Simulation summary

the Boltzmann equation for a metal (r²SCAN, scaled by Ziman's formula, with PBEsol's spin-orbit correction) run on Al2SbTe (space group P4/mmm), spin-orbit: if heavy finished: phonon contribution to the resistivity at 77 K from Ziman's formula with the r2SCAN functional and any spin-orbit coupling (SOC) correction = 2.13 μΩ·cm
r²SCAN+rVV10 run on Bi2 Te3 Y3 (space group P4/nmm) finished: volume per atom = 30 Å^3/atom
HSE06 run on wolframite-type GaTaO4 (space group P2/c) finished: enthalpy of formation = -2.5 eV/atom
HSE06 run on Ga1 In3 Li1 P3 S1 Te1 (space group Imm2) finished: computed energy band gap = 1.0 eV
r2SCAN run on Cu2 Hg1 Se1 Si1 Te3 (space group Cm) finished: r2SCAN electron-phonon coupling constant λ at a doping of 0.1 holes per atom = 0.36, ω_log (r2SCAN, 0.1 holes/atom) = 8.9 meV, anisotropic T_c at a doping of 0.1 holes per atom (r2SCAN) = 0.2 K, SC transition temperature (r2SCAN, hole-doped, 0.1 h⁺/atom) = 0.2 K
AMSET (on r²SCAN's bands) run on SiS2 (space group P42/mcm), wavelength: 248, thickness: 2000, diameter: 50, bias: 3, gap: HSE06, bands: semilocal finished: photodiode electron mobility μ_n = 97.9 cm2/V·s, hole drift mobility in the photodiode = 46.5 cm2/V·s
r²SCAN+rVV10 run on Bi6 Sm5 (space group P4/nmm), (001) facet finished: E_vac − E_F = 4.2 eV
r²SCAN+rVV10 run on As2 Mg1 Se2 Te2 (space group R-3m), temperature: 300 finished: phonon thermal conductivity κ_ph in the direction where it is highest, from the Boltzmann equation with r2SCAN at 300 K = 2.02 W/mK, directionally averaged lattice thermal conductivity κ_l at 300 K for a monoisotopic composition (Peierls–Boltzmann equation, r2SCAN) = 1.61 W/mK, four-phonon scattering fraction for heat-carrying modes at 300 K from the Boltzmann transport equation with r2SCAN = 8.2 %, mean free path above which phonons carry half of the heat at 300 K (Boltzmann transport, r²SCAN) = 19.1 nm
r²SCAN+rVV10 run on Ca1 Nb2 O4 (space group Pbcm) finished: enthalpy of formation = -3.0 eV/atom
r²SCAN+rVV10 run on Cr2 Pt1 Se6 (space group P-31m) finished: largest site-resolved magnetic moment = 2.72 μB, saturation magnetization = 0.31 T, abs(P(E_F)) = 32 %, min(E_non-FM) − E_FM = 7 meV per magnetic atom
r2SCAN run on Ba3 Ir1 La1 (space group P4/mmm) finished: median-to-maximum ratio of the plasma frequencies along the three principal axes = 0.78, flat-surface solar absorptance = 47 %, visible light transmission (VLT) at 10 nm film thickness = 39 %, −Re(ε)/Im(ε) at a wavelength of 633 nm = 0.29, optical reflectance for 633 nm light = 53 %, reflectance contrast between polarisations at 633 nm = 2 points
phonons at Γ and the response to a field (r²SCAN+rVV10) run on Bi1 S4 Tl1 (space group Ibca), temperature: 900, bands: hse06, carriers: electrons, doping: 19 finished: DC dielectric constant specified in the AMSET settings = 39.4, effective polar phonon energy = 20 meV
r²SCAN+D4 run on black As finished: net spin moment = 0.0 μB/atom
HSE06 run on Zn3In8Sn3N14 (space group P21) finished: computed direct gap E_g^dir = 0.96 eV
HSE06 run on Bi2 Ca1 H2 Mn2 Sr1 (space group P3m1) finished: computed direct gap E_g^dir = 1.79 eV, theoretical density = 5.93 g/cm^3, formation energy with respect to competing phases = 74 meV/atom
phonons alone in PBEsol, with the spins held in order, at 300 K run on Fe2 Ga1 (space group Cmmm) finished: phonon-limited electrical resistivity at 300 K = 17.38 μΩ·cm, electron mean free path due to electron-phonon scattering at 300 K = 12.8 nm
r²SCAN+U run on O7 Pt3 Zn1 (space group Pmn2_1), temperature: 300 finished: phonon thermal conductivity in the c direction at 300 K from the BTE with r2SCAN+U force constants = 23.76 W/mK
r2SCAN run on Hf3 N1 Tl1 (space group Cmcm) finished: theoretical density = 14.01 g/cm^3, formation energy with respect to competing phases = -8 meV/atom, cohesive energy E_c = 6.04 eV/atom, DOS(E_F) = 0.41 per eV per atom
r2SCAN run on Al1 Ge2 Li7 P6 (space group P1), (001) facet finished: surface formation energy = 0.5 J/m²
r2SCAN run on B8 Re1 Ta1 Y2 (space group Pmc2_1), temperature: 300 finished: phonon thermal conductivity κ_ph in the direction where it is highest, from the Boltzmann equation with r2SCAN at 300 K = 48.74 W/mK, directionally averaged lattice thermal conductivity κ_l at 300 K for a monoisotopic composition (Peierls–Boltzmann equation, r2SCAN) = 38.89 W/mK, four-phonon scattering fraction for heat-carrying modes at 300 K from the Boltzmann transport equation with r2SCAN = 1.4 %, mean free path above which phonons carry half of the heat at 300 K (Boltzmann transport, r²SCAN) = 238.9 nm, r2SCAN phonon thermal conductivity in the a direction at 300 K from Boltzmann transport theory = 48.74 W/mK, b-axis κ_l at T = 300 K obtained by solving the BTE with the r²SCAN functional = 32.43 W/mK
Boltzmann equation in r²SCAN+rVV10 run on Cu2 In2 S1 Te3 (space group C2) finished: fraction of the phonon thermal conductivity carried by interband tunneling at 300 K (r2SCAN BTE) = 1.27 %, κ_L anisotropy (max/min) at 300 K from the r²SCAN phonon BTE = 1.08, minimum over directions of the lattice thermal conductivity κ_l at 300 K from r2SCAN Boltzmann transport = 5.40 W/mK, mean relative phonon linewidth at 300 K (BTE, r2SCAN) = 1.62 %, average lattice thermal conductivity at 300 K (r2SCAN+rVV10) = 5.6 W/mK
HSE06 run on As1 Ga1 Ge4 (space group P3m1) finished: computed energy band gap = 0.9 eV
r²SCAN+rVV10 run on ZnIn3AsSe4 (space group P1) finished: enthalpy of formation = -0.6 eV/atom
r²SCAN, quasi-harmonic to first order run on Al5 Mn7 Ni4 (space group P4mm) finished: r2SCAN-calculated average linear thermal expansivity at T = 300 K = 17.6 10⁻⁶/K, mean linear CTE (300–1000 K, r2SCAN) = 19.4 10⁻⁶/K, average Grüneisen parameter at 300 K (r2SCAN) = 1.63, isochoric temperature derivative of pressure at 300 K from r2SCAN = 4.80 MPa/K